Simulation summary

Within TPSS, Sn2GeSi7 (Imm2, orthorhombic) (remark: doubtful: it includes the strain energy of another functional's geometry) is found to have a formation energy of 0.1 eV/atom.
Within MACE-MPA-0 (machine-learned potential), In2MgPb (P63/mmc, hexagonal) is found to have a formation energy of 0.1 eV/atom.
ZrSi3C2Ge2 (Pm, monoclinic) was studied in GGA-PBE, where its formation energy equals 0.0 eV/atom.
Ru6CoNiSi4 (Pm, monoclinic) was studied in r²SCAN (remark: doubtful: it includes the strain energy of another functional's geometry), where its formation energy equals -0.4 eV/atom.
When Cs2Te (Pnma) is measured, the formation enthalpy is -361.42 kJ/mol (solution calorimetry). Within PET-OMAD-S+D3(BJ) (machine-learned potential), Cs2Te (P63/mmc, hexagonal) is found to have a formation energy of -1.1 eV/atom.
Within PBE+U, KFeSiO4 (Pna21, orthorhombic) is found to have a formation energy of -2.5 eV/atom.
Within r²SCAN, Ga2Pb (P-3m1, trigonal) is found to have a formation energy of 0.2 eV/atom.
Measurements on MgSO4 (Cmcm) find a formation enthalpy of -1284.9 kJ/mol, or -2.2195 eV/atom (298 K). α-MgSO4 was studied in LDA, where its formation energy equals -2.2 eV/atom.
Within LDA, kagome LuMn6Sn6 (ferromagnetic) (remark: doubtful: it includes the strain energy of another functional's geometry) is found to have a formation energy of 0.0 eV/atom.
Within r²SCAN, PdCoOTe (R3m, rhombohedral) (remark: doubtful: it includes the strain energy of another functional's geometry) is found to have a formation energy of -0.3 eV/atom.
Within r²SCAN, WTa3O8 (Cmmm, orthorhombic) (remark: doubtful: it includes the strain energy of another functional's geometry) is found to have a formation energy of -2.6 eV/atom.
LaZn3Si2 (P6/mmm, hexagonal) was studied in GGA-PBEsol, where its formation energy equals -0.2 eV/atom.
Within PBE+D3(BJ), Ca4SbI5 (I4/mmm, tetragonal) is found to have a formation energy of -1.6 eV/atom.
BaHfN2 (R3m, rhombohedral) was studied in MACE-MPA-0 (machine-learned potential), where its formation energy equals -1.0 eV/atom.
In the lab, HfO2 (phase not stated) shows a formation enthalpy of -266 kcal/mol (298 K). rutile HfO2 (P42/mnm, tetragonal) was studied in SCAN (remark: doubtful: it includes the strain energy of another functional's geometry), where its formation energy equals -3.9 eV/atom.
CoCuTe4 (P21/c, monoclinic) was studied in PET-OMat-S (machine-learned potential), where its formation energy equals -0.1 eV/atom.